InGaZnO₄ in the amorphous state, O atom (bonded to 1 In, 1 Ga and 1 Zn; 1.73 Å from the defect) at an O vacancy holding two H (charge 0; as one H on metal and a hydroxyl; the missing O was bonded to 3 In; nearest metals In at 2.0 Å, In at 2.2 Å, In at 2.3 Å, Zn at 3.0 Å and In at 3.2 Å) / r²SCAN (remark: not checked against measurements; a learned potential made the glass; includes a lasting rearrangement of the glass; with the core hole its sign may differ) / O 1s BE shift (initial state only) vs. mean O BE of the defect-free film: 0.14 eV / defect-induced initial-state shift in the O 1s binding energy of the same atom: 0.62 eV
amorphous Ga-Zn oxide (Ga:Zn = 5:1), O atom (bonded to 3 Ga; 2.83 Å from the defect) (the higher in shift of 2 such) at an O vacancy holding one H (charge -1; as H on metal; the missing O was bonded to 2 Ga and 1 Zn; nearest metals Ga at 1.6 Å, Ga at 1.6 Å, Zn at 2.3 Å, Ga at 2.9 Å and Ga at 3.1 Å) / r²SCAN (remark: not checked against measurements; a learned potential made the glass; metals trap two of the electrons; without the cell's charged background, about 0.2 eV higher per unit of positive charge; with the core hole its sign may differ) / O 1s BE shift (initial state only) vs. mean O BE of the defect-free film: 0.46 eV / defect-induced initial-state shift in the O 1s binding energy of the same atom: -0.04 eV